Relaxed structures from a DFT study of Ag substituting for Co at the coincidence interface of Si-terminated CoSi2(111) with Ta-terminated WC-type TaN(0001)

They can include metastable forms and reference structures, such as a clean host or a free molecule. Learned potentials proposed many of the starting structures, and made any amorphous part.

A periodic cell (AgCo34N36Si70Ta48), relaxed in r2SCAN with the first 45 atoms held:
189
Lattice="9.3964 3.255 0 -7.5171 6.51 0 -0.1639 0.9145 26.5371" pbc="T T T"
Si 1.687 0.742 0.128
Si -0.131 4.011 0.103
Si 3.576 4.045 0.129
Si 7.318 3.988 0.099
Si -3.946 4.058 0.101
Si -2.024 7.272 0.135
Si 1.707 7.274 0.096
N 1.868 2.199 21.622
N -0.972 2.737 21.575
N 6.531 3.838 21.599
N 3.727 4.382 21.619
N 0.939 4.903 21.608
N -1.88 5.462 21.583
N -4.708 6.033 21.604
N 5.61 6.568 21.572
N -2.832 8.194 21.626
N 2.803 7.103 21.67
N -0.011 7.632 21.677
N 1.852 9.805 21.669
Ta 0.573 3.221 23.025
Ta 5.259 4.99 23.018
Ta -3.072 6.56 23.031
Ta -2.212 3.837 23.082
Ta 8.086 4.396 23.073
Ta 2.438 5.461 23.113
Ta -0.325 5.97 23.085
Ta -5.94 7.055 23.11
Ta 4.397 7.661 23.074
Ta -1.253 8.77 23.114
Ta 3.425 2.756 23.169
Ta 1.547 8.18 23.328
Si 5.187 3.729 25.204
Si 1.699 3.808 25.207
Si 3.328 7.011 25.234
Si -0.369 7.232 25.238
Si -4.138 7.261 25.209
Si 1.672 10.322 25.232
Si -2.219 3.852 25.54
Co -0.35 2.758 25.626
Co -2.204 6.015 25.647
Co 5.301 6.028 25.629
Co -5.937 5.936 25.697
Co 1.456 6.027 25.702
Co -0.284 9.345 25.703
Co 3.421 2.764 26.134
Si -0.186 1.85 1.564
Si -5.818 5.107 1.576
Si -2.049 5.116 1.572
Si 1.691 5.117 1.579
Si 5.452 5.126 1.566
Si -0.173 8.376 1.58
Si 3.576 1.864 1.785
Co -3.933 4.034 2.334
Co -0.185 4.021 2.336
Co 7.331 4.041 2.334
Co 1.697 7.286 2.339
Co 1.663 0.756 2.368
Co 3.577 4.072 2.372
Co -2.026 7.27 2.374
Si 1.686 2.95 3.138
Si -2.065 2.95 3.133
Si 5.464 2.958 3.135
Si -3.94 6.194 3.137
Si -0.16 6.182 3.134
Si 3.58 6.232 3.133
Si 1.669 9.447 3.138
Si -3.952 4.048 4.645
Si -0.196 4.039 4.649
Si 7.319 4.058 4.646
Si 1.681 0.788 4.665
Si 3.56 4.046 4.668
Si -2.07 7.306 4.671
Si 1.681 7.301 4.65
Co -2.081 2.971 5.429
Co 1.682 2.954 5.42
Co 5.445 2.973 5.416
Co -3.949 6.223 5.417
Co -0.196 6.208 5.418
Co 3.561 6.216 5.413
Co 1.674 9.478 5.421
Si 3.562 8.389 6.137
Si -0.205 1.883 6.179
Si 3.567 1.883 6.184
Si -2.078 5.138 6.199
Si 1.683 5.13 6.173
Si 5.438 5.139 6.198
Si -0.199 8.386 6.166
Si -2.126 2.999 7.71
Si 1.67 2.96 7.696
Si 5.434 2.997 7.688
Si -0.208 6.22 7.699
Si 3.551 6.205 7.692
Si -3.94 6.259 7.693
Si 1.668 9.493 7.699
Co 3.595 8.38 8.416
Co -0.257 1.928 8.5
Co 3.58 1.927 8.502
Co 1.672 5.117 8.477
Co 5.416 5.145 8.531
Co -2.097 5.166 8.53
Co -0.232 8.389 8.459
Si -5.848 7.308 9.096
Si 1.695 7.328 9.133
Si 7.282 4.046 9.236
Si -0.222 4.094 9.233
Si -3.958 4.047 9.276
Si 3.548 4.066 9.297
Si -2.093 7.342 9.288
Si -0.27 1.802 10.713
Si -2.237 5.268 10.734
Si 1.784 5.253 10.692
Si -0.221 8.437 10.662
Si 3.645 8.415 10.666
Si 3.534 1.903 10.75
Si 5.399 5.15 10.793
Co -5.883 7.326 11.311
Co 1.791 7.406 11.377
Co 7.241 3.953 11.662
Co -3.849 4.025 11.791
Co 3.48 4.14 11.791
Co -2.154 7.293 11.839
Ag -0.255 4.37 11.974
Si 5.289 2.994 12.148
Si 3.586 6.355 12.181
Si 1.758 9.542 12.225
Si -2.091 2.735 12.252
Si 1.742 2.766 12.309
Si -4.223 6.242 12.267
Si 0.006 6.88 12.369
Ta 5.318 4.929 14.16
Ta 3.47 2.772 14.318
Ta 8.122 4.361 14.332
Ta 2.465 5.436 14.34
Ta -5.95 7.12 14.262
Ta -1.211 8.683 14.34
Ta -2.208 3.879 14.437
Ta 4.394 7.663 14.35
Ta 1.568 8.113 14.355
Ta 0.57 3.288 14.475
Ta -0.366 5.938 14.52
Ta -3.086 6.565 14.463
N 1.884 2.209 15.814
N 6.559 3.84 15.771
N 3.748 4.384 15.765
N -4.711 6.02 15.821
N 5.604 6.552 15.803
N 2.816 7.069 15.82
N 1.869 9.792 15.791
N -0.981 2.733 15.868
N 0.933 4.907 15.91
N -1.911 5.462 15.942
N 0.003 7.624 15.871
N -2.808 8.191 15.851
Ta 5.307 4.92 17.227
Ta 3.438 2.753 17.261
Ta 0.614 3.283 17.301
Ta -2.217 3.826 17.299
Ta 8.127 4.369 17.262
Ta 2.498 5.462 17.276
Ta -0.322 6.006 17.332
Ta -3.153 6.557 17.305
Ta -5.967 7.089 17.257
Ta 4.364 7.632 17.265
Ta 1.557 8.176 17.284
Ta -1.262 8.724 17.275
N 1.872 2.201 18.725
N -0.96 2.738 18.729
N 6.558 3.837 18.709
N 3.744 4.378 18.713
N 0.935 4.92 18.742
N -1.894 5.463 18.745
N -4.723 6.009 18.723
N 5.611 6.545 18.711
N 2.801 7.094 18.738
N -2.833 8.189 18.732
N 1.863 9.799 18.731
N -0.007 7.643 18.75
Ta 3.429 2.754 20.187
Ta 0.614 3.288 20.171
Ta -2.212 3.835 20.167
Ta 8.12 4.369 20.174
Ta 5.301 4.921 20.151
Ta 2.493 5.468 20.191
Ta -0.319 6.009 20.198
Ta -3.149 6.557 20.174
Ta -5.972 7.092 20.186
Ta 4.361 7.643 20.176
Ta 1.55 8.179 20.234
Ta -1.268 8.72 20.191

A periodic cell (AgCo34N36Si70Ta48), relaxed in r2SCAN with the first 45 atoms held:
189
Lattice="9.3964 3.255 0 -7.5171 6.51 0 -0.1639 0.9145 26.5371" pbc="T T T"
Si 1.687 0.742 0.128
Si -0.131 4.011 0.103
Si 3.576 4.045 0.129
Si 7.318 3.988 0.099
Si -3.946 4.058 0.101
Si -2.024 7.272 0.135
Si 1.707 7.274 0.096
N 1.868 2.199 21.622
N -0.972 2.737 21.575
N 6.531 3.838 21.599
N 3.727 4.382 21.619
N 0.939 4.903 21.608
N -1.88 5.462 21.583
N -4.708 6.033 21.604
N 5.61 6.568 21.572
N -2.832 8.194 21.626
N 2.803 7.103 21.67
N -0.011 7.632 21.677
N 1.852 9.805 21.669
Ta 0.573 3.221 23.025
Ta 5.259 4.99 23.018
Ta -3.072 6.56 23.031
Ta -2.212 3.837 23.082
Ta 8.086 4.396 23.073
Ta 2.438 5.461 23.113
Ta -0.325 5.97 23.085
Ta -5.94 7.055 23.11
Ta 4.397 7.661 23.074
Ta -1.253 8.77 23.114
Ta 3.425 2.756 23.169
Ta 1.547 8.18 23.328
Si 5.187 3.729 25.204
Si 1.699 3.808 25.207
Si 3.328 7.011 25.234
Si -0.369 7.232 25.238
Si -4.138 7.261 25.209
Si 1.672 10.322 25.232
Si -2.219 3.852 25.54
Co -0.35 2.758 25.626
Co -2.204 6.015 25.647
Co 5.301 6.028 25.629
Co -5.937 5.936 25.697
Co 1.456 6.027 25.702
Co -0.284 9.345 25.703
Co 3.421 2.764 26.134
Si -0.161 1.818 1.565
Si -5.793 5.075 1.577
Si -2.021 5.084 1.571
Si 1.717 5.083 1.58
Si 5.478 5.089 1.567
Si -0.145 8.342 1.581
Si 3.611 1.817 1.786
Co -3.902 3.993 2.332
Co -0.152 3.982 2.337
Co 7.36 3.999 2.334
Co 1.731 7.245 2.341
Co 1.691 0.717 2.368
Co 3.608 4.026 2.373
Co -1.99 7.229 2.378
Si -2.027 2.903 3.127
Si 1.723 2.901 3.143
Si 5.502 2.909 3.145
Si -3.904 6.148 3.128
Si -0.121 6.137 3.14
Si 3.618 6.184 3.129
Si 1.705 9.401 3.139
Si -3.884 3.963 4.642
Si -0.126 3.956 4.65
Si 7.388 3.962 4.646
Si 3.639 3.952 4.675
Si -5.773 7.209 4.665
Si -1.994 7.213 4.675
Si 1.755 7.209 4.653
Co -2.011 2.874 5.416
Co 1.757 2.863 5.427
Co 5.529 2.867 5.432
Co -3.879 6.132 5.403
Co -0.116 6.121 5.427
Co 3.645 6.12 5.411
Co 1.743 9.374 5.423
Si 3.639 8.291 6.147
Si -0.131 1.782 6.162
Si 3.646 1.784 6.184
Si -1.998 5.036 6.173
Si 1.766 5.034 6.171
Si 5.524 5.033 6.202
Si -0.113 8.282 6.21
Si -2.006 2.846 7.702
Si 1.775 2.832 7.706
Si 5.575 2.85 7.708
Si -3.848 6.122 7.675
Si -0.1 6.082 7.711
Si 3.672 6.07 7.691
Si 1.781 9.323 7.707
Co 3.713 8.233 8.432
Co -0.147 1.742 8.463
Co 3.707 1.777 8.497
Co -2.003 5.011 8.481
Co 1.79 5.008 8.466
Co 5.54 4.992 8.537
Co -0.086 8.239 8.538
Si -5.744 7.172 9.091
Si -0.093 3.912 9.208
Si -1.958 7.163 9.233
Si 1.842 7.169 9.229
Si -3.851 3.89 9.278
Si 3.655 3.935 9.265
Si 7.407 3.89 9.3
Si -0.134 1.714 10.71
Si 3.587 1.813 10.713
Si -1.974 4.814 10.674
Si 1.818 4.97 10.69
Si 3.748 8.251 10.673
Si 5.561 4.968 10.797
Si 0.063 8.231 10.759
Co -5.743 7.184 11.304
Co -0.117 3.893 11.527
Co 1.956 7.235 11.575
Co 3.583 3.96 11.735
Co 7.313 3.75 11.786
Co -3.722 3.84 11.786
Ag -1.857 6.952 11.993
Si 3.761 6.122 12.132
Si -1.844 2.648 12.233
Si 1.743 2.697 12.228
Si 5.336 2.874 12.229
Si 1.907 9.459 12.236
Si 0.401 5.947 12.27
Si -4.2 6.014 12.336
Ta 5.305 4.95 14.163
Ta 3.429 2.816 14.326
Ta 2.434 5.495 14.305
Ta -5.95 7.128 14.263
Ta 4.357 7.648 14.32
Ta 0.533 3.345 14.364
Ta -2.246 3.898 14.389
Ta 8.13 4.368 14.355
Ta 1.519 8.145 14.386
Ta -1.241 8.716 14.428
Ta -0.412 6.035 14.522
Ta -3.137 6.606 14.509
N 1.849 2.243 15.785
N -0.989 2.767 15.83
N 6.556 3.87 15.799
N 3.735 4.411 15.759
N -4.739 6.023 15.827
N 5.595 6.572 15.788
N 2.781 7.095 15.827
N 1.862 9.807 15.804
N 0.908 4.936 15.863
N -1.938 5.48 15.938
N -0.021 7.647 15.917
N -2.84 8.228 15.879
Ta 5.293 4.941 17.227
Ta 3.415 2.776 17.262
Ta 0.599 3.305 17.269
Ta -2.228 3.845 17.283
Ta 8.117 4.394 17.263
Ta 2.481 5.478 17.263
Ta -0.341 6.02 17.332
Ta -3.172 6.573 17.316
Ta -5.983 7.109 17.255
Ta 4.347 7.647 17.26
Ta 1.544 8.193 17.298
Ta -1.279 8.745 17.302
N 1.857 2.217 18.718
N -0.968 2.755 18.719
N 6.549 3.855 18.714
N 3.731 4.393 18.711
N 0.924 4.929 18.732
N -1.906 5.472 18.745
N -4.736 6.019 18.724
N 5.602 6.56 18.708
N 2.791 7.104 18.737
N -2.847 8.202 18.741
N 1.855 9.813 18.734
N -0.017 7.652 18.761
Ta 3.421 2.762 20.187
Ta 0.608 3.296 20.163
Ta -2.217 3.841 20.163
Ta 8.115 4.378 20.174
Ta 5.295 4.929 20.151
Ta 2.487 5.474 20.187
Ta -0.324 6.014 20.197
Ta -3.155 6.562 20.177
Ta -5.978 7.099 20.185
Ta 4.356 7.649 20.175
Ta 1.546 8.185 20.237
Ta -1.274 8.727 20.197

A periodic cell (AgCo34N36Si70Ta48), relaxed in r2SCAN with the first 45 atoms held:
189
Lattice="9.3964 3.255 0 -7.5171 6.51 0 -0.1639 0.9145 26.5371" pbc="T T T"
Si 1.687 0.742 0.128
Si -0.131 4.011 0.103
Si 3.576 4.045 0.129
Si 7.318 3.988 0.099
Si -3.946 4.058 0.101
Si -2.024 7.272 0.135
Si 1.707 7.274 0.096
N 1.868 2.199 21.622
N -0.972 2.737 21.575
N 6.531 3.838 21.599
N 3.727 4.382 21.619
N 0.939 4.903 21.608
N -1.88 5.462 21.583
N -4.708 6.033 21.604
N 5.61 6.568 21.572
N -2.832 8.194 21.626
N 2.803 7.103 21.67
N -0.011 7.632 21.677
N 1.852 9.805 21.669
Ta 0.573 3.221 23.025
Ta 5.259 4.99 23.018
Ta -3.072 6.56 23.031
Ta -2.212 3.837 23.082
Ta 8.086 4.396 23.073
Ta 2.438 5.461 23.113
Ta -0.325 5.97 23.085
Ta -5.94 7.055 23.11
Ta 4.397 7.661 23.074
Ta -1.253 8.77 23.114
Ta 3.425 2.756 23.169
Ta 1.547 8.18 23.328
Si 5.187 3.729 25.204
Si 1.699 3.808 25.207
Si 3.328 7.011 25.234
Si -0.369 7.232 25.238
Si -4.138 7.261 25.209
Si 1.672 10.322 25.232
Si -2.219 3.852 25.54
Co -0.35 2.758 25.626
Co -2.204 6.015 25.647
Co 5.301 6.028 25.629
Co -5.937 5.936 25.697
Co 1.456 6.027 25.702
Co -0.284 9.345 25.703
Co 3.421 2.764 26.134
Si -0.227 1.817 1.563
Si -2.092 5.084 1.572
Si 1.653 5.082 1.582
Si 5.411 5.091 1.568
Si -0.213 8.341 1.582
Si 3.537 8.329 1.577
Si 3.517 1.816 1.786
Co -3.984 3.992 2.336
Co -0.234 3.983 2.334
Co 7.282 3.998 2.332
Co 1.651 7.244 2.34
Co 1.607 0.712 2.372
Co 3.529 4.026 2.37
Co -2.079 7.229 2.374
Si -2.122 2.901 3.122
Si 1.627 2.903 3.135
Si 5.406 2.909 3.133
Si -4.001 6.145 3.139
Si -0.217 6.137 3.131
Si 3.521 6.18 3.138
Si 1.61 9.398 3.139
Si -4.064 3.955 4.649
Si -0.307 3.955 4.645
Si 7.222 3.961 4.642
Si 3.457 3.958 4.668
Si -5.951 7.212 4.665
Si -2.181 7.209 4.672
Si 1.58 7.213 4.654
Co -2.196 2.867 5.41
Co 1.561 2.87 5.415
Co 5.344 2.873 5.412
Co -4.08 6.121 5.42
Co -0.304 6.119 5.417
Co 3.447 6.119 5.427
Co 1.566 9.377 5.421
Si 3.447 1.787 6.138
Si -0.327 1.781 6.178
Si -2.197 5.033 6.158
Si 1.558 5.03 6.193
Si 5.32 5.032 6.195
Si -0.314 8.285 6.179
Si 3.436 8.284 6.178
Si -2.274 2.837 7.689
Si 1.467 2.85 7.69
Si 5.287 2.852 7.69
Si -4.142 6.095 7.696
Si -0.368 6.094 7.7
Si 3.388 6.051 7.704
Si 1.513 9.355 7.697
Co 3.37 1.803 8.416
Co -0.431 1.76 8.503
Co -2.253 4.994 8.454
Co 1.489 4.988 8.518
Co 5.262 4.996 8.53
Co 3.365 8.202 8.494
Co -0.36 8.27 8.486
Si -6.015 7.176 9.089
Si -2.296 7.188 9.142
Si -4.132 3.902 9.236
Si 1.47 7.139 9.231
Si -0.417 3.91 9.279
Si 3.377 3.932 9.269
Si 7.117 3.91 9.294
Si 3.241 1.82 10.666
Si 1.435 4.808 10.716
Si -2.343 4.966 10.654
Si 3.435 8.236 10.707
Si -0.592 8.293 10.696
Si -0.445 1.731 10.753
Si 5.218 4.969 10.794
Co -6.093 7.125 11.306
Co -2.483 7.236 11.391
Co -4.079 3.891 11.686
Co 7.032 3.799 11.786
Co -0.4 3.903 11.801
Co 3.284 4.027 11.795
Ag 1.155 6.941 11.972
Si -2.257 2.676 12.156
Si 5.053 2.805 12.169
Si -4.33 6.119 12.221
Si 3.499 6.183 12.249
Si 1.532 2.612 12.265
Si 1.57 9.486 12.314
Si -1.16 5.947 12.372
Ta 5.346 4.949 14.149
Ta 3.444 2.786 14.338
Ta -2.159 3.929 14.343
Ta 8.129 4.417 14.332
Ta -5.952 7.125 14.254
Ta 4.436 7.673 14.332
Ta -1.189 8.722 14.341
Ta 2.502 5.468 14.424
Ta -3.051 6.621 14.363
Ta 0.599 3.354 14.462
Ta -0.2 6.024 14.524
Ta 1.62 8.169 14.476
N 1.888 2.227 15.815
N 6.586 3.855 15.768
N 3.783 4.383 15.796
N -4.672 6.041 15.789
N 5.652 6.568 15.767
N -2.787 8.221 15.822
N 1.889 9.839 15.818
N -0.948 2.78 15.852
N 0.976 4.922 15.939
N -1.856 5.505 15.872
N 2.863 7.096 15.869
N 0.032 7.667 15.915
Ta 5.335 4.938 17.224
Ta 3.46 2.766 17.262
Ta 0.635 3.3 17.303
Ta -2.19 3.854 17.266
Ta 8.148 4.399 17.262
Ta 2.53 5.48 17.305
Ta -0.3 6.027 17.333
Ta -3.124 6.574 17.27
Ta -5.941 7.11 17.255
Ta 4.4 7.655 17.261
Ta 1.584 8.199 17.318
Ta -1.243 8.743 17.277
N 1.887 2.213 18.726
N -0.948 2.756 18.723
N 6.573 3.852 18.709
N 3.765 4.388 18.718
N 0.949 4.932 18.749
N -1.881 5.477 18.73
N -4.699 6.024 18.714
N 5.635 6.562 18.703
N -2.816 8.197 18.726
N 1.88 9.819 18.737
N 2.823 7.109 18.75
N 0.006 7.656 18.76
Ta 3.438 2.76 20.187
Ta 0.622 3.295 20.172
Ta -2.203 3.844 20.159
Ta 8.128 4.378 20.174
Ta 5.312 4.93 20.15
Ta 2.502 5.475 20.198
Ta -0.312 6.015 20.198
Ta -3.139 6.564 20.166
Ta -5.961 7.099 20.185
Ta 4.374 7.652 20.175
Ta 1.559 8.187 20.242
Ta -1.261 8.727 20.192

A periodic cell (AgCo34N36Si70Ta48), relaxed in r2SCAN with the first 45 atoms held:
189
Lattice="9.3964 3.255 0 -7.5171 6.51 0 -0.1639 0.9145 26.5371" pbc="T T T"
Si 1.687 0.742 0.128
Si -0.131 4.011 0.103
Si 3.576 4.045 0.129
Si 7.318 3.988 0.099
Si -3.946 4.058 0.101
Si -2.024 7.272 0.135
Si 1.707 7.274 0.096
N 1.868 2.199 21.622
N -0.972 2.737 21.575
N 6.531 3.838 21.599
N 3.727 4.382 21.619
N 0.939 4.903 21.608
N -1.88 5.462 21.583
N -4.708 6.033 21.604
N 5.61 6.568 21.572
N -2.832 8.194 21.626
N 2.803 7.103 21.67
N -0.011 7.632 21.677
N 1.852 9.805 21.669
Ta 0.573 3.221 23.025
Ta 5.259 4.99 23.018
Ta -3.072 6.56 23.031
Ta -2.212 3.837 23.082
Ta 8.086 4.396 23.073
Ta 2.438 5.461 23.113
Ta -0.325 5.97 23.085
Ta -5.94 7.055 23.11
Ta 4.397 7.661 23.074
Ta -1.253 8.77 23.114
Ta 3.425 2.756 23.169
Ta 1.547 8.18 23.328
Si 5.187 3.729 25.204
Si 1.699 3.808 25.207
Si 3.328 7.011 25.234
Si -0.369 7.232 25.238
Si -4.138 7.261 25.209
Si 1.672 10.322 25.232
Si -2.219 3.852 25.54
Co -0.35 2.758 25.626
Co -2.204 6.015 25.647
Co 5.301 6.028 25.629
Co -5.937 5.936 25.697
Co 1.456 6.027 25.702
Co -0.284 9.345 25.703
Co 3.421 2.764 26.134
Si -0.178 1.885 1.563
Si -5.812 5.141 1.575
Si -2.042 5.152 1.571
Si 1.698 5.153 1.576
Si 5.457 5.162 1.562
Si -0.168 8.412 1.578
Si 3.587 1.911 1.784
Co -3.925 4.078 2.332
Co -0.176 4.065 2.333
Co 7.337 4.084 2.33
Co 1.703 7.329 2.334
Co 1.674 0.798 2.365
Co 3.586 4.117 2.369
Co -2.019 7.311 2.373
Si -2.055 3.002 3.124
Si 1.696 3.001 3.131
Si 5.474 3.008 3.131
Si -3.929 6.246 3.136
Si -0.151 6.233 3.132
Si 3.587 6.282 3.126
Si 1.677 9.498 3.128
Si -3.938 4.142 4.642
Si -0.178 4.134 4.642
Si 7.337 4.149 4.64
Si 1.695 7.391 4.642
Si 1.702 0.883 4.661
Si 3.577 4.143 4.661
Si -2.054 7.398 4.667
Co -2.062 3.074 5.416
Co 1.704 3.058 5.409
Co 5.462 3.072 5.411
Co -3.93 6.321 5.421
Co -0.178 6.308 5.417
Co 3.574 6.316 5.4
Co 1.693 9.572 5.407
Si -0.183 1.986 6.149
Si -5.819 5.236 6.127
Si 3.585 1.992 6.179
Si -2.054 5.246 6.198
Si 1.701 5.236 6.174
Si 5.457 5.25 6.173
Si -0.181 8.491 6.157
Si -2.09 3.145 7.695
Si 1.699 3.121 7.682
Si 5.452 3.149 7.683
Si -3.891 6.409 7.697
Si -0.175 6.365 7.698
Si 3.565 6.358 7.674
Si 1.688 9.637 7.685
Co -5.763 5.285 8.406
Co -0.222 2.088 8.45
Co 3.6 2.084 8.494
Co -2.038 5.311 8.536
Co 1.704 5.271 8.49
Co 5.434 5.309 8.49
Co -0.219 8.55 8.451
Si 1.689 0.972 9.074
Si 1.703 7.479 9.089
Si -3.915 4.224 9.213
Si 7.323 4.212 9.209
Si -0.156 4.237 9.296
Si 3.558 4.238 9.294
Si -2.076 7.501 9.281
Si -5.837 5.401 10.619
Si -0.196 2.089 10.659
Si 3.569 2.128 10.741
Si 5.426 5.239 10.711
Si -1.853 5.461 10.741
Si -0.246 8.609 10.702
Si 1.698 5.378 10.758
Co 1.63 1.038 11.302
Co 1.724 7.628 11.293
Co 7.261 4.19 11.554
Co 3.562 4.37 11.796
Co -2.158 7.486 11.814
Co -0.137 4.419 11.857
Ag -3.654 4.244 11.951
Si 1.726 3.12 12.18
Si 5.368 3.17 12.173
Si -0.012 6.737 12.214
Si 1.735 9.714 12.207
Si -4.247 6.648 12.277
Si 3.399 6.597 12.273
Si -1.59 2.816 12.414
Ta 3.444 2.733 14.264
Ta 5.324 4.898 14.25
Ta 2.478 5.367 14.346
Ta -5.978 7.097 14.291
Ta 1.571 8.065 14.281
Ta -1.22 8.638 14.34
Ta 0.54 3.259 14.415
Ta 8.106 4.313 14.374
Ta -3.104 6.501 14.448
Ta 4.379 7.627 14.441
Ta -2.23 3.86 14.501
Ta -0.366 5.91 14.479
N 1.873 2.19 15.796
N 6.539 3.801 15.804
N 3.752 4.342 15.772
N -4.72 6.006 15.845
N 2.8 7.037 15.818
N 0.002 7.591 15.847
N -2.812 8.158 15.827
N 1.864 9.759 15.796
N -0.979 2.704 15.877
N 0.922 4.873 15.886
N -1.904 5.443 15.945
N 5.603 6.519 15.871
Ta 3.432 2.729 17.249
Ta 0.611 3.262 17.29
Ta -2.218 3.807 17.319
Ta 8.124 4.345 17.274
Ta 5.302 4.893 17.252
Ta 2.49 5.437 17.275
Ta -0.322 5.986 17.319
Ta -3.156 6.538 17.305
Ta -5.972 7.071 17.26
Ta 4.358 7.613 17.289
Ta 1.551 8.152 17.273
Ta -1.266 8.698 17.271
N 1.869 2.188 18.721
N -0.959 2.723 18.733
N 6.554 3.817 18.718
N 3.738 4.359 18.716
N 0.931 4.905 18.737
N -1.894 5.453 18.747
N -4.725 5.998 18.73
N 5.609 6.531 18.728
N 2.793 7.079 18.74
N -0.009 7.626 18.745
N -2.837 8.174 18.727
N 1.861 9.781 18.732
Ta 3.427 2.746 20.185
Ta 0.613 3.281 20.169
Ta -2.212 3.828 20.173
Ta 8.119 4.361 20.178
Ta 5.299 4.912 20.158
Ta 2.49 5.46 20.19
Ta -0.32 6.001 20.195
Ta -3.15 6.55 20.174
Ta -5.974 7.085 20.187
Ta 4.358 7.636 20.182
Ta 1.548 8.171 20.232
Ta -1.27 8.711 20.19

A periodic cell (AgCo34N36Si70Ta48), relaxed in r2SCAN with the first 45 atoms held:
189
Lattice="9.3964 3.255 0 -7.5171 6.51 0 -0.1639 0.9145 26.5371" pbc="T T T"
Si 1.687 0.742 0.128
Si -0.131 4.011 0.103
Si 3.576 4.045 0.129
Si 7.318 3.988 0.099
Si -3.946 4.058 0.101
Si -2.024 7.272 0.135
Si 1.707 7.274 0.096
N 1.868 2.199 21.622
N -0.972 2.737 21.575
N 6.531 3.838 21.599
N 3.727 4.382 21.619
N 0.939 4.903 21.608
N -1.88 5.462 21.583
N -4.708 6.033 21.604
N 5.61 6.568 21.572
N -2.832 8.194 21.626
N 2.803 7.103 21.67
N -0.011 7.632 21.677
N 1.852 9.805 21.669
Ta 0.573 3.221 23.025
Ta 5.259 4.99 23.018
Ta -3.072 6.56 23.031
Ta -2.212 3.837 23.082
Ta 8.086 4.396 23.073
Ta 2.438 5.461 23.113
Ta -0.325 5.97 23.085
Ta -5.94 7.055 23.11
Ta 4.397 7.661 23.074
Ta -1.253 8.77 23.114
Ta 3.425 2.756 23.169
Ta 1.547 8.18 23.328
Si 5.187 3.729 25.204
Si 1.699 3.808 25.207
Si 3.328 7.011 25.234
Si -0.369 7.232 25.238
Si -4.138 7.261 25.209
Si 1.672 10.322 25.232
Si -2.219 3.852 25.54
Co -0.35 2.758 25.626
Co -2.204 6.015 25.647
Co 5.301 6.028 25.629
Co -5.937 5.936 25.697
Co 1.456 6.027 25.702
Co -0.284 9.345 25.703
Co 3.421 2.764 26.134
Si -0.15 1.783 1.563
Si -2.009 5.049 1.567
Si 1.728 5.048 1.577
Si 5.492 5.054 1.565
Si -0.134 8.305 1.579
Si 3.613 8.297 1.576
Si 3.626 1.766 1.785
Co -0.137 3.942 2.331
Co -3.89 3.954 2.327
Co 7.376 3.957 2.331
Co 1.743 7.202 2.339
Co 3.625 3.981 2.365
Co -5.813 7.185 2.37
Co -1.974 7.185 2.378
Si -2.012 2.859 3.113
Si 1.742 2.856 3.132
Si 5.521 2.859 3.135
Si -3.887 6.098 3.131
Si -0.106 6.088 3.14
Si 3.634 6.136 3.118
Si 1.722 9.35 3.136
Si -3.856 3.872 4.633
Si -0.097 3.864 4.638
Si 7.421 3.866 4.641
Si 1.782 7.116 4.649
Si 3.671 3.855 4.666
Si -5.741 7.108 4.663
Si -1.965 7.11 4.671
Co -1.98 2.78 5.393
Co 1.79 2.765 5.413
Co 5.565 2.764 5.419
Co -3.85 6.029 5.408
Co -0.084 6.016 5.426
Co 3.676 6.022 5.399
Co 1.779 9.271 5.423
Si -0.097 1.685 6.128
Si 3.681 1.679 6.162
Si -1.963 4.931 6.174
Si 1.802 4.931 6.157
Si 5.559 4.928 6.172
Si -0.081 8.17 6.202
Si 3.677 8.18 6.165
Si -1.952 2.709 7.673
Si 1.829 2.686 7.688
Si 5.614 2.696 7.694
Si -0.059 5.936 7.706
Si 3.723 5.933 7.679
Si -3.804 5.952 7.683
Si 1.829 9.137 7.701
Co -0.101 1.553 8.413
Co 1.852 4.866 8.449
Co -1.953 4.854 8.492
Co 5.591 4.857 8.488
Co -3.753 8.123 8.463
Co -0.05 8.071 8.533
Co 3.747 8.067 8.473
Si -0.041 3.752 9.11
Si -5.675 7.019 9.069
Si 7.448 3.728 9.205
Si 3.709 3.762 9.242
Si -3.772 3.752 9.293
Si -1.926 6.977 9.302
Si 1.878 7 9.26
Si 0.032 1.516 10.627
Si 1.895 4.821 10.697
Si 5.536 4.85 10.713
Si -0.01 7.784 10.731
Si -3.789 8.05 10.67
Si 3.796 8.025 10.721
Si -1.867 4.773 10.766
Co 0.05 3.621 11.326
Co -5.616 6.979 11.295
Co 3.693 3.796 11.646
Co 1.928 7.022 11.701
Co -3.653 3.626 11.783
Co -1.786 6.836 11.843
Ag 7.308 3.42 11.938
Si 1.848 2.527 12.213
Si 0.198 5.626 12.194
Si -3.869 5.841 12.184
Si 3.797 5.949 12.163
Si -1.66 2.619 12.27
Si 2.176 9.228 12.266
Si 5.069 2.369 12.417
Ta 5.286 4.947 14.222
Ta 0.499 3.381 14.285
Ta 2.403 5.506 14.309
Ta -5.948 7.152 14.284
Ta 4.352 7.679 14.268
Ta 3.384 2.848 14.384
Ta -2.291 3.929 14.367
Ta 8.124 4.408 14.433
Ta -3.135 6.664 14.433
Ta 1.498 8.197 14.426
Ta -0.414 6.108 14.502
Ta -1.233 8.744 14.496
N 1.826 2.262 15.795
N -1.002 2.806 15.818
N 3.724 4.446 15.796
N 0.884 4.961 15.843
N -4.738 6.044 15.801
N 5.578 6.587 15.774
N 2.773 7.114 15.819
N 1.863 9.832 15.838
N 6.544 3.892 15.858
N -1.944 5.512 15.903
N -0.024 7.677 15.944
N -2.859 8.251 15.885
Ta 5.284 4.962 17.246
Ta 4.342 7.667 17.247
Ta 3.403 2.795 17.277
Ta 0.588 3.328 17.257
Ta -2.237 3.87 17.272
Ta 8.111 4.416 17.285
Ta 2.471 5.497 17.264
Ta -0.35 6.036 17.324
Ta -3.178 6.589 17.297
Ta -5.986 7.127 17.258
Ta 1.541 8.211 17.314
Ta -1.289 8.762 17.326
N 1.848 2.231 18.72
N -0.972 2.775 18.719
N 6.543 3.869 18.729
N 3.723 4.409 18.719
N 0.916 4.941 18.728
N -1.912 5.485 18.738
N -4.737 6.031 18.718
N 5.597 6.577 18.707
N 2.79 7.117 18.737
N -2.855 8.21 18.744
N 1.853 9.827 18.743
N -0.02 7.661 18.767
Ta 3.417 2.768 20.19
Ta 0.604 3.304 20.162
Ta -2.22 3.849 20.16
Ta 8.113 4.386 20.18
Ta 5.291 4.938 20.157
Ta 2.483 5.482 20.188
Ta -0.327 6.019 20.196
Ta -3.158 6.568 20.173
Ta -5.979 7.106 20.186
Ta 4.355 7.657 20.173
Ta 1.544 8.191 20.242
Ta -1.277 8.732 20.203
